Calculated properties

SrAuO2 [No. 12]
functional: HSE06 hybrid DFT
mean distance from the Sr site to its 6 nearest neighbours: 2.590 Å